Simulation summary

Formula, Space group, Case, Theory, Remark, Electron affinity [eV], experiment
hexagonal ScIn3C3, "P-6m2, no. 187", "(11-20) facet, 5.7 Å thin film", DFT (PBEsol), -, 4.24, -
monoclinic Al3InN4, "Cm, no. 8", "(010) facet, 8.0 Å thin film", WC, -, 3.84, -
PbFCl-type lanthanum oxide chloride, -, "(100) facet, 4.1 Å thin film", DFT (PBEsol), -, 2.25, -
monoclinic TaVO5, "P2_1/m, no. 11", "(010) facet, 3.7 Å thin film", DFT (r2SCAN), -, 4.94, -
rhombohedral CdSnTe3, "R3m, no. 160", "(11-20) facet, 8.7 Å thin film", DFT (PBE), -, 4.04, -
rhombohedral Y3In2N5, "R-3m, no. 166", "(11-20) facet, 5.2 Å thin film", DFT (r2SCAN), -, 3.19, -
rhombohedral YAgF4, "R-3m, no. 166", "(11-20) facet, 4.0 Å thin film", DFT (LDA), -, 4.07, -
tetragonal Li4BaP2, "I4_1/amd, no. 141", "(110) facet, 6.6 Å thin film", vdW-DF-cx, -, 1.77, -
ZrTiSeO5, -, free-standing 2D crystal, DFT (LDA), doubtful, 6.22, -
monoclinic indium tribromide (InBr3), "C2/m, no. 12", "free-standing 2D crystal, number of layers: 1", HSE06@PBE, -, 3.94, -
rhombohedral BiSbSeTe2, "R3m, no. 160", "free-standing 2D crystal, 2 monolayers", PBE+D3(BJ), doubtful, 4.98, -
aluminium arsenide (AlAs), -, "(110) facet, 4.1 Å thin film", PBE+D4, -, 3.78, "AlAs (zincblende, F-43m): electron affinity 3.51 eV (298 K)"
monoclinic TaNbO5, "P2_1/m, no. 11", "(010) facet, 5.7 Å thin film", DFT (r2SCAN), -, 3.77, -
In5GaTe2Se4, -, free-standing 2D crystal, DFT (PBE), doubtful, 4.38, -
cubic argentous oxide, "Pn-3m, no. 224", "(111) facet, 8.1 Å thin film", DFT (PBEsol), -, 4.56, -
monoclinic aluminum trichloride (AlCl3), "C2/m, no. 12", "free-standing 2D crystal, 2 monolayers", PBE+D3(BJ), -, 2.50, -
wurtzite aluminum monophosphide, "P6_3mc, no. 186", "(10-10) facet, 6.7 Å thin film", PBE0@PBE, -, 3.32, -
rhombohedral bismuth triselenide, "R-3m, no. 166", "free-standing 2D crystal, number of layers: 1", hybrid DFT (HSE06), -, 4.85, -
rhombohedral CaZrSb2, "R-3m, no. 166", "(11-20) facet, 4.2 Å thin film", DFT (PBE), -, 3.71, -
MnHgSeTe, P3m1, "(11-20) surface, 4.4 Å film", DFT (PBEsol), not the ground state, 4.32, -
monoclinic SnGeSb2Te5, "Cm, no. 8", "(010) facet, 12.2 Å thin film", DFT (PBEsol), -, 4.04, -
rhombohedral GaAlO3, "R-3, no. 148", "(0001) facet, 17.9 Å thin film", DFT (PBE), -, 2.99, -
tetragonal TiBrCl, "P4/nmm, no. 129", "(101) facet, 10.8 Å thin film", WC, -, 3.85, -
monoclinic silicon(IV) oxide (SiO2), "Cc, no. 9", "(010) facet, 4.4 Å thin film", HSE06@PBE, -, 2.34, "SiO2 (amorphous): electron affinity 0.9 eV (300 K, approximate)"
indium monoantimonide (InSb), -, "thin (110)-oriented layer, approximately 9 Å thick", DFT (PBEsol), -, 3.86, -
AlGa5Te5Se, -, sheet, DFT (r2SCAN), -, 3.76, -
NaSrAs, P-62m, "(10-10) surface, 6.7 Å film", PBE0@PBE, -, 2.22, -
In2AlAs3, P3m1, "(11-20) surface, 8.5 Å film", hybrid DFT (HSE06), -, 3.78, -
cubic aluminium nitride (AlN), "F-43m, no. 216", "(110) facet, 4.7 Å thin film", PBEsol+D3, -, 3.66, AlN (P63mc): electron affinity 1.9 eV
hexagonal Na3LiS4, "P-6m2, no. 187", "(11-20) facet, 8.6 Å thin film", HSE06@PBE, -, 2.42, -
trigonal InGaS2, "P-3m1, no. 164", "free-standing 2D crystal, 2 monolayers", HSEsol, -, 4.38, -
tetragonal Na3BiO4, "I-42m, no. 121", "(100) facet, 10.5 Å thin film", DFT (r2SCAN), -, 4.81, -